RbBiS<sub>2</sub> (space group R3m) by r2SCAN+rVV10 => electron effective mass 0.27 m_e
EuCu5Al7 (space group Imm2) by r2SCAN => formation energy -0.34 eV/atom
YAuIn5 (space group P4/mmm) by r2SCAN => mean Bader basin volume (Y) 17.3 Å³, mean Bader basin volume (Au) 25.4 Å³, mean Bader basin volume (In) 25.6 Å³
Ba<sub>2</sub>CdBiP (space group P2<sub>1</sub>/m) by r2SCAN+rVV10 => nearest neighbours (Cd–P) 2.47 Å, nearest neighbours (Cd–Bi) 2.90 Å, nearest neighbours (Ba–P) 3.06 Å